Computed values

According to RPBE//r2SCAN+rVV10, the reaction Hf(HCOO)3* + F* → Hf vacancy + HfF(HCOO)3(g) at a top Hf atom (originally bonded to 5 F and 1 O) on amorphous HfO2 with 6.7 F per nm² (1.19 nm² cell) (remark: not checked against measurements; a state may be metastable; one patch of a glass that a learned potential made; the surface is metastable, as it has a lower form) has an E_des(etch product) of 1.93 eV.

According to HSE06-D3(BJ)//r2SCAN+rVV10, the reaction Al(C2H5)* + 2 F* → Al vacancy + AlF2(C2H5)(g) at a top Al atom (originally bonded to 5 F) on α-AlF3(01-12) at its fivefold site (1.92 nm² cell) (remark: not checked against measurements; a state may be metastable) has an E_des(etch product) of 4.42 eV.